Calculated properties

| Crystal | Functional | Remark | Result |
|---|---|---|---|
| film of bcc chromium(110) on orthorhombic titanium monosilicide (110) | r²SCAN+rVV10 | - | work of separation 3.54 J/m²; shortest distance across 2.35 Å; contact potential 0.68 eV |
| Pm-3n V3Si(100) on P4/nmm LaSF(001) | r²SCAN+rVV10 | this method failed a lab check: work of separation | work of separation 1.50 J/m² |
| P4/mmm TiAl(101) on I4/mmm In(101) | r²SCAN+rVV10 | - | work of separation 2.03 J/m²; shortest distance across 2.75 Å; contact potential 0.45 eV |
| film of orthorhombic dicalcium germanide (001) on Ruddlesden-Popper Ba2ZrS4(001) | r²SCAN+rVV10 | - | work of separation 0.84 J/m²; shortest distance across 2.72 Å; interface dipole -0.23 eV |